DFT results

Q: What does PBE0 give for pyrite-type silicon(IV) oxide [#205] (under 6 GPa pressure)?
A: The lowest optical phonon at the zone centre (negative if imaginary) is 348.6 cm⁻¹.

Q: What does PET-OMAD-S (machine-learned potential) give for tetragonal Sn₄CdSe₅ [#87]?
A: The bulk modulus is 54 GPa.

Q: What does DFT-LDA give for omega-phase titanium (remark: without LO-TO splitting)?
A: The highest zone-center phonon is 220 cm⁻¹.

Q: What does GGA-PBEsol give for LaWN2 [P4/mmm] (remark: without LO-TO splitting)?
A: The highest zone-center phonon is 609 cm⁻¹.

Task: estimate the DD-r2SCANH result for Ag2BaSrSb2 [P-4m2] (on the lattice of Na2BaSrSb2).
Answer: calculated band gap 0.9 eV

Q: What does GGA-PBEsol give for hexagonal yttrium dialuminide [#191] (+2% biaxial strain parallel to (0001))?
A: The density of states within about 0.2 eV of the Fermi level is 0.403 states/eV per atom, the mean Fermi velocity is 5.712 10⁵ m/s and the mean in-plane stress, positive in tension is 2.837 GPa.

Q: What does DFT-LDA give for LaYCN2O2 [P3m1]?
A: The formation energy is -2.4 eV per atom.

Q: What does r²SCAN give for tetragonal ordered MgSe₀.₅Te₀.₅ [#122] (under 3 GPa pressure)?
A: The lattice constant a is 6.079 Å, the lattice constant c is 12.11 Å, the density is 3.788 g/cm³, the mean distance to the nearest neighbour is 2.583 Å, the shortest distance from Mg to its first shell of neighbours is 2.535 Å and the longest distance from Mg to its first shell of neighbours is 2.730 Å.

Task: estimate the r²SCAN result for cubic diamond (carbon) (+2.4% strain along the [111] axis, no transverse cell relaxation).
Answer: mean distance to the nearest neighbour 1.547 Å, shortest distance from C to its first shell of neighbours 1.547 Å and longest distance from C to its first shell of neighbours 1.580 Å

Task: estimate the HSE result for tetragonal ordered Ta₀.₂₅Nb₀.₇₅C [#139].
Answer: volume 11 Å³ per atom

Task: estimate the PET-MAD-S 1.6 (machine-learned potential) result for tetragonal B₃N₂P [#119] (-0.75% biaxial strain parallel to (110)).
Answer: volume 8 Å³ per atom

Q: What does r²SCAN give for B19 MoRh [#51] (uniaxial [010] strain of +1.2%)?
A: The calculated band gap is 0.0 eV.
As measured, unstrained MoRh (phase not stated) has a band gap of 0 eV (a metal, no gap).

Task: estimate the r2SCAN+D3(BJ)-ATM result for orthorhombic TiMoCu₂ [#44] (in the unit cell of TiMoAl₂).
Answer: calculated band gap 0.0 eV

Task: estimate the HSE result for orthorhombic NbMoSiGe [#25].
Answer: density of states within about 0.2 eV of the Fermi level 0.430 states/eV per atom

Q: What does r2SCAN+SOC give for trigonal TlMgInCl₆ [#149]?
A: The formation energy is -1.6 eV per atom.

Q: What does r2SCAN+SOC give for trigonal CsPbTlCl₆ [#149] ((112̄0) biaxial strain, ε_∥ = +2%, ε_⊥ = 0)?
A: The energy relative to the unstrained cell is 2.298 meV/atom and the mean in-plane stress, positive in tension is 0.462 GPa.